compound  space group  system  functional  remark  result
amorphous In-Ga-O with In:Ga = 2:1  -  Ga atom (bonded to 4 O; 3.96 Å from the defect) at an O vacancy (charge 0; the missing O was bonded to 4 In; nearest metals In at 1.8 Å, In at 1.9 Å, In at 2.4 Å, In at 2.5 Å and Ga at 3.5 Å)  LAK on r2SCAN geometries  such values missed their lab check; a learned potential made the glass  quadrupole interaction constant C_Q of the ⁷¹Ga nucleus -24.4 MHz
hexagonal wurtzite Zn₀.₆₇Mg₀.₃₃O with 8.33% anion-site S doping  -  no applied stress, one SQS realization with cell contents Zn₃₂Mg₁₆O₄₄S₄  r²SCAN  the same calculation in r2SCAN+rVV10 missed its lab check  optical dielectric constant normal to the c-axis 3.81; ion-clamped dielectric constant parallel to c 3.92
amorphous Ga-Zn-O with Ga:Zn = 5:1  -  Ga atom (bonded to 3 O and 1 H; to 4 O without the defect; 1.65 Å from the defect) at an O vacancy holding one H (charge +1; as H on metal; the missing O was bonded to 3 Ga and 1 Zn; nearest metals Ga at 1.7 Å, Ga at 2.1 Å, Ga at 2.3 Å, Zn at 2.8 Å and Ga at 3.5 Å)  HSE06 on r2SCAN geometries  such values missed their lab check; a learned potential made the glass; the sign means little, as η is near 1  quadrupole interaction constant C_Q of the ⁷¹Ga nucleus 38.6 MHz
Al,W-codoped polar orthorhombic Hf₀.₅Zr₀.₅O₂ (Pca2₁) with 6.25% Al and 3.12% W on the cation sites  -  no applied stress, one SQS realization with cell contents Zr₁₅Hf₁₄Al₂WO₆₄  HSE06 on r2SCAN+rVV10 geometries  not checked against measurements  calculated band gap Eg (counting any defect levels) 4.02 eV
4H-carborundum  P6₃mc, no. 186  Ir interstitial defect, 4H polytype, charge -1, atom: C with 3 Si at 1.76 to 1.88 Å and 1 Ir at 2.08 Å, 2.1 Å from the defect  r2SCAN ΔSCF  such values missed their lab check  C 1s core-level shift relative to the same site in the perfect crystal -1.24 eV; C 1s core-level binding energy shift relative to the average over C sites in the perfect crystal -1.27 eV; initial-state C 1s binding-energy shift with respect to the corresponding site in the pristine crystal -0.91 eV; final-state contribution to the C 1s core-level shift relative to the same site in the perfect crystal -0.33 eV
clean (0001) surface of hexagonal La₂O₃  -  Si atom (in SiH3; bonded to 3 H, and to O of the surface) of reacted Si2H6 (split into SiH3 (on O) and SiH3 (on La)), adsorbate coverage of 0.83 per nm²  HSE06 ΔSCF on r2SCAN+rVV10 geometries  not checked against measurements; other products may be lower; a little less sure, as it converged slowly  chemical shift ΔEb of the silicon 2p3/2 binding energy relative to silicon bonded to 3 hydrogen atoms and to silicon in Si₂H₆ vapour -0.69 eV
tantalum disilicide  P6₂22, no. 180  P interstitial defect, in 1 bar PH₃ + 1 bar H₂, provided no compound precipitates  RPBE on rescaled r2SCAN geometries  not checked against measurements  base-10 logarithm of the solid solubility of phosphorus at 100 °C in atoms per matrix atom -55.5; base-10 logarithm of the solid solubility of phosphorus at 400 °C in atoms per matrix atom -30.7; base-10 logarithm of the solid solubility of phosphorus at 800 °C in atoms per matrix atom -19.1
non-crystalline In–Ga–Zn oxide with [In]:[Ga]:[Zn] = 3:2:1  -  In atom (bonded to 6 O at 2.15 to 2.37 Å), melt-quench model no. 7, without defects  r2SCAN with semicore states  such values missed their lab check, which had only other elements; a learned potential made the glass  ¹¹⁵In quadrupole coupling C_Q (eQV_zz/h) -79 MHz
Hf₀.₅Zr₀.₅O₂ on SiO₂/Si(001)  -  O atom (bonded to 2 Si at 1.63 Å with an angle of 167°; 4.5 Å from the defect's centre; 0.1 Å into the Si from the Si/SiO2 interface at the channel's lower face) at an O vacancy (charge 0; 1.7 Å into the amorphous SiO2 from the SiO2/Hf0.5Zr0.5O2 interface nearest the channel's lower face) in a stack  PBEsol ΔSCF on HSE06 geometries  atoms' shifts narrowly missed their lab check; one small model of the interface; includes this model's interface dipole  ΔBE of O 1s (reference: mean line inside the a-SiO₂ on top of the channel, defect absent) -0.98 eV; initial-state part of the O 1s shift relative to the mean line inside the amorphous SiO₂ on the channel's upper face without the defect 0.04 eV; screening contribution to the O 1s CLS vs. the mean line in defect-free amorphous SiO₂ on the upper face of the channel -1.02 eV
W_n (n = 2) on O-precovered Mo(110) (½ ML O in threefold hollows, 2×1 periodicity)  -  lowest-energy configuration found, surface reaction allowed  r2SCAN+rVV10  it reacts with the surface, and a lower structure may well be missing  minimum W-W interatomic distance in the cluster 2.83 angstrom; nearest-neighbor distance to a surface O atom 1.79 angstrom; total Bader charge of the cluster 1.86 e; Σm_Hirshfeld over the cluster atoms (spin only) 0.0 μB; adhesion energy relative to the free cluster frozen in its supported geometry (positive = bound) 11.81 eV
amorphous In-Ga-Zn oxide (In:Ga:Zn = 3:1:2)  -  O atom (bonded to 3 In and 1 Zn; 3.93 Å from the defect) at interstitial H (charge -1; as a hydroxyl; nearest metals Ga at 2.6 Å, In at 2.7 Å, In at 2.7 Å, Zn at 2.8 Å and Zn at 2.8 Å)  r²SCAN  not checked against measurements; a learned potential made the glass; metals trap two of the electrons, and in HSE06 such forms are almost never as stable as charge +1; includes a lasting rearrangement of the glass; without the cell's charged background, about 0.2 eV higher per unit of positive charge; with the core hole its sign may differ  O 1s binding energy shift in the initial-state approximation, relative to the O mean in the pristine film -0.01 eV; change in the atom's initial-state O 1s binding energy on introducing the defect -0.07 eV
reaction Ni(acac)2(g) + 16 O3(g) → Ni(s) + 10 CO2(g) + 7 H2(g) + 16 O2(g)  -  acac: acetylacetonate  CCSD(T) with measured sublimation enthalpies  -  enthalpy of reaction at 298 K -57.66 eV
non-crystalline In–Ga–Zn oxide with [In]:[Ga]:[Zn] = 2:3:1  -  Zn atom (neighbours O at 1.88, 1.94, 1.97 and 2.07 Å; nearest metal Zn at 2.65 Å; 2.69 Å from the defect) at interstitial H (charge +1; as a hydroxyl; nearest metals Zn at 2.5 Å, In at 2.7 Å, Zn at 2.7 Å, In at 2.8 Å and Ga at 3.1 Å)  HSE06 ΔSCF on r2SCAN geometries  not checked against measurements; a learned potential made the glass; includes a lasting rearrangement of the glass; without the cell's charged background, about 0.2 eV higher per unit of positive charge  Zn 2p binding energy relative to the average for zinc in the defect-free film -0.25 eV
homogeneous gas reaction ScCl₃ + GeH₃ → ScCl₂ + GeH₃Cl (abstraction route)  -  -  PW6B95-D3(BJ)//ωB97X-D3(BJ)  the same calculation in ωB97M-V missed its lab check on activation energies; the saddle lies below the separated products  enthalpy barrier at 298 K with respect to the free reactants on the doublet potential energy surface 1.4 kJ mol⁻¹
moly disilicide  I4/mmm, no. 139  brittle cleavage along a (001) sheet of F solutes occupying Si lattice sites, C11b structure with 2.44 F atoms per nm² (equivalently 1 per 4 2D primitive cells), neutral cell, separation between planes 1.33 Å apart, both cleavage faces terminated by Si  PBEsol on rescaled r2SCAN geometries  not checked against measurements; may be of another magnetic state  change in relaxed work of separation per F atom (bulk-to-surface segregation energy, negative if embrittling) -3.14 eV; relative change in relaxed W_sep vs. the pure crystal -23.4 %; relaxed W_sep (total for the two surfaces) 4.04 J m-2
F interfacial diffusion along the coincidence boundary between Cu(111) and 3C-SiC(111) terminated by Si  -  13:9 heterointerface supercell, azimuthal angle 13.9°, misfit strain of -1.4% and -1.4% accommodated in SiC  RPBE  the same calculation in r2SCAN missed its lab check; an idealized interface  energy barrier for migration along [-101] of the pair formed by F on a Cu site and a Cu vacancy 2.71 eV; energy barrier for migration along [1-21] of the pair formed by F on a Cu site and a Cu vacancy 2.71 eV; interstitial F Em ∥ [-101] 1.43 eV; interstitial F Em ∥ [1-21] 1.43 eV
non-crystalline In–Ga–Zn oxide with [In]:[Ga]:[Zn] = 5:1:3  -  In atom (bonded to 6 O; 3.71 Å from the defect) at interstitial H (charge -1; as H on metal; nearest metals In at 1.8 Å, In at 2.0 Å, Zn at 2.5 Å, Zn at 2.7 Å and In at 2.9 Å)  HSE06 on r2SCAN geometries  such values missed their lab check, which had only other elements; a learned potential made the glass; usually not the lowest form at this charge; the sign means little, as η is near 1  ¹¹⁵In quadrupole coupling C_Q (eQV_zz/h) -189 MHz
Ca-doped polar orthorhombic HfO₂ (Pca2₁) with Ca on 6.25% of cation sites and charge-compensating vacancies on 3.12% of O sites  -  ε = -2% (biaxial), (001) film, Hf₃₀Ca₂O₆₂ SQS supercell, uniform P reversal, oxygen moving across the cation planes via a Pbcm structure  r2SCAN+rVV10  -  mean anion displacement relative to the cations 0.689 angstrom; average dynamical charge per anion along the switching path -1.95 e
amorphous Ga-Zn-O with Ga:Zn = 2:1  -  O atom (bonded to 2 Ga and 1 Zn; 3.97 Å from the defect) at interstitial H (charge -1; as H on metal; nearest metals Ga at 1.5 Å, Ga at 2.6 Å, Ga at 2.8 Å, Ga at 3.1 Å and Zn at 3.1 Å)  LAK on r2SCAN geometries  such values missed their lab check; a learned potential made the glass; usually not the lowest form at this charge; includes a lasting rearrangement of the glass  NQCC C_Q for ¹⁷O 5.24 MHz
intermediate no. 3 in the aqueous reaction of the HF₂⁻ anion that cleaves the Zr-O bond of Zr(OH)₃-OZr(OH)₃, a ZrO₂ cluster model  -  2 further explicit waters, etchant at 1 mol/L, a path on which the metal first binds the new group; at this point: with the bond whole and a new group other than water on the metal  ωB97M-V/SMD//B3LYP-D4  -  Wiberg index of the scissile Zr–O bond to the leaving group 0.41; IAO atomic charge at the Zr centre 1.77 e; leaving O atom charge (IAO) -0.84 e
gas-phase ligand-exchange reaction SiF₄ + GeH₄ → SiHF₃ + GeH₃F  -  -  PBE0-D3(BJ)//ωB97X-D3(BJ)  not checked against measurements  activation enthalpy at 298 K relative to the separated reactants on the singlet surface 184.4 kJ mol⁻¹
(Ca, Ge)-codoped w-GaN with Ca on 12.5% and Ge on 12.5% of cation sites  -  no applied stress, one SQS realization with cell contents Ga₃₆Ca₆Ge₆N₄₈  HSE  not checked against measurements  lattice parameter a 3.253 angstrom; cell length c 5.246 angstrom
aluminium antimonide  F-43m, no. 216  Al-site Sc  HSE  -  shortest Sc–Sb separation, defect charge 0 2.79 angstrom; Sc displacement from the ideal lattice site, charge state 0 0.13 angstrom
amorphous Ga-Zn oxide (Ga:Zn = 1:1)  -  O atom (bonded to 1 Ga and 2 Zn; 3.15 Å from the defect) at an O vacancy (charge 0; the missing O was bonded to 2 Ga and 1 Zn; nearest metals Zn at 1.4 Å, Ga at 1.7 Å, Ga at 3.0 Å, Ga at 3.1 Å and Ga at 3.4 Å)  HSE06 on r2SCAN geometries  such values missed their lab check; a learned potential made the glass; the sign means little, as η is near 1  NQCC C_Q for ¹⁷O -4.07 MHz
clean rutile TiO₂(110) slab  -  ordered monolayer of the carboxylic acid C12H24O3 (R-COOH → RCOO* + H*, R = 11-hydroxyundecyl, H* on a surface anion), molecules packed at 5.23 per nm², 2 to a cell  BEEF-vdW on rev-vdW-DF2 geometries  not checked against measurements; sensitive to the slab's thickness; not every molecule is bonded to the surface; protons moved, so the layer isn't quite the equation's product  monolayer formation energy per molecule from the uncoated substrate and the vapor (negative values favorable) -1.71 eV
TiSi2  Fddd  dissolved Sb, rich limits set by the pure elements or spontaneous vacancies, ignoring other compounds  PBEsol on r2SCAN geometries  not checked against measurements  equilibrium Ea for interstitial diffusion from the ground-state site, Ti-rich 5.32 eV; equilibrium Ea for interstitial diffusion from the ground-state site, Si-rich 4.31 eV
vacuum-separated HfO₂ (100) slab containing 6 cation planes and constructed from the non-centrosymmetric orthorhombic structure (space group Pca2_1)  -  c is the polar axis, 1×2 cell, bare, 2 Lu substituting Hf plus 1 missing O per 51 Å² cell, in the film's middle layers  PBEsol on r2SCAN+rVV10 geometries  not checked against measurements; the doped film is only metastable; includes a rearrangement of a face  Lu doping energy relative to bixbyite Lu₂O₃ as reactant and monoclinic HfO₂ as product 0.550 eV per Lu; absolute change on doping in the vacuum-level difference between the two faces 0.34 eV
vacuum-separated ZrO₂ (111) slab containing 6 cation planes and constructed from the non-centrosymmetric orthorhombic structure (space group Pca2_1)  -  polar axis c, with 1 × (OH⁻ added on the positive face and H⁺ added on the negative face), doped with 1 Si for Zr per 46 Å² cell, dopants in the outermost cation layer at the polarization's positive face  one-shot HSE06 on r2SCAN+rVV10 orbitals and geometries  not checked against measurements; sensitive to the arrangement of H; the k-mesh can miss a band edge  ionisation energy EI on the P+ side 7.79 eV; VBM depth below the vacuum level of the negative polar face 7.06 eV; EA of the positively polarized surface 2.45 eV; Eea (negatively polarised face) 1.72 eV; calculated band gap Eg (counting any surface states) 5.34 eV
InSb:Sn (F-43m, N_Sn = 4.5×10²⁰ cm⁻³, 3.12% of Sb sites)  -  ordered neutral dopants, undoped-host lattice (r2SCAN+rVV10), site sym. -43m  r²SCAN  not checked against measurements  ⟨dNN⟩ around Sn 2.770 angstrom; off-centre displacement of tin 0.00 angstrom; mean radius R1 of the replaced atom's first coordination shell in the dopant-free host 2.824 angstrom
defect complex of an oxygen vacancy and an added hydrogen atom near the a-ZrO₂/a-Al₂O₃ heterointerface  -  z = 5.2 Å into amorphous Al₂O₃, with z = 0 at interface 1  HISS  one site in one model; includes a wider rearrangement of the stack; its depth differs with its charge; not checked against measurements  hydrogen binding energy (positive when bound, relative to the free atom) for EF at the bottom of the conduction band of amorphous ZrO₂ 3.34 eV
amorphous SiO2 with 4.1 OH per nm²  -  reaction O-H* + O-SnBr3* → (O)2SnBr2* + HBr (later ligand exchange; following O-H* + SnBr4 → O-SnBr3* + HBr; the grafted Sn is bonded to one O of the surface), 1.45 nm² cell  ωB97M-V//r2SCAN+rVV10  r2SCAN+rVV10 missed its lab check on barriers; one patch of a glass that a learned potential made  forward activation energy 1.36 eV; reverse reaction barrier relative to the adsorbed product state 0.48 eV; Ea,overall incl. desorption (largest energy increase from any state to a later one) 1.36 eV
decomposition of Si₃H₈* to SiH₃SiHSiH₃* + H* over Ni/Si-terminated NiSi(111) in the presence of preadsorbed atomic chlorine (6.9 atoms/nm²)  -  1.16 nm² surface supercell  harmonic transition-state theory on RPBE//rev-vdW-DF2  an adsorbed state may be short-lived; no saddle was found on the path; the reactant is unbound in this method, so this means little  log10 kf(200 °C) in s⁻¹ -1.3; log10 kf(300 °C) in s⁻¹ 1.1; log10 kf(400 °C) in s⁻¹ 2.8